With r²SCAN ΔSCF on r²SCAN+rVV10 geometries, we obtain for an O atom (in C9H17N2O3Zr; bonded to 2 O) of the adsorbed product of the step O-Zr(C5H5)(NMe2)2* + O3 → O-Zr(C5H5)(NMe2)(NMeCH2-OOOH)* (earlier: ZrCp(NMe2)3 binds at O-H and loses NMe2 as HNMe2) on α-cristobalite SiO2(101) slab with single (Q3) silanols at a coverage of 4.9 nm⁻² (surface concentration Γ = 0.61 nm⁻²) (remark: its lab check passed, but had no case like this; the product may have lower forms) an initial-state term of ΔEB(O 1s) relative to the substrate line of 3.11 eV.
With PBEsol ΔSCF on HSE06 geometries, we obtain for an O atom (bonded to 2 Si at 1.63 to 1.66 Å with an angle of 130°; 3.4 Å from the defect's centre; 0.8 Å into the amorphous SiO2 from the interface) at a Si dangling bond (backed by three Si) (charge 0; spin moment 1 μB; 0.9 Å into the Si from the interface) in a stack of Si(001)–SiO2 interface model 3 (remark: atoms' shifts narrowly missed their lab check; one small model of the interface) an O 1s binding energy shift due to initial-state effects, relative to the line averaged over the interior of the amorphous SiO2 before the defect is introduced of -0.06 eV and an O 1s CLS, screening part (ref. mean line inside defect-free a-SiO2) of -1.05 eV.
With r²SCAN ΔSCF on r²SCAN+rVV10 geometries, we obtain for an O atom (bonded to O and 2 Hf of the surface) of adsorbed atomic O on HfO2(-111) (monoclinic, hydroxylated, 2.3 terminal OH nm⁻² + 2.3 bridging OH nm⁻²) (surface concentration Γ = 0.76 nm⁻²) (remark: not checked against measurements) an initial-state contribution to the O 1s core-level shift relative to O bonded to 2 H in gas-phase H2O of 1.59 eV.